Calculated properties

| formula | symmetry | system | method | volume [Å³ per atom] |
|---|---|---|---|---|
| hexagonal TiNb | P-6m2 | superlattice with 3/3 periodicity | PBEsol | 17.3 |
| hexagonal Ag2CuNiIn4 | P-6m2 | superlattice with 2/2 periodicity | MACE-MPA-0 (machine-learned potential) | 19.5 |
| orthorhombic ordered Zr0.5Ti0.5Pd2 | Cmmm | - | PBEsol | 15.8 |
| Ag2AuIn | P3m1 | - | LDA | 17.7 |
| tetragonal SrMg2SnGe | I4mm | superlattice with 1/1 periodicity | PBEsol | 25.2 |
| orthorhombic La2PdPtGe4 | Amm2 | superlattice with 1/1 periodicity | r2SCAN | 21.2 |
| CoCuNiSi3 | R3m | - | PBEsol | 12.8 |
| tetragonal HfZrGe2Se8 | I-4 | - | PBEsol | 22.4 |